formula; case; theory; remark; EB(Al 2p3/2) (adsorbate-free surface E_vac = 0, calibrated to one experimental line) [eV]
clean α-Al2O3(0001) slab; "surface Al atom (bonded to 3 O, and to C of the adsorbate; 0.6 Å above the adsorbate-free surface's top heavy atom; one of 2 alike) beside reacted AlMe3 (split into CH3Al (on O) and 2 × CH3 (on Al)), coverage 0.73 per nm²"; HSE06 ΔSCF on r2SCAN+rVV10 geometries; "its lab check passed, but had no case like this; its calibration, in a metal, may not carry over; other products may be lower"; 77.49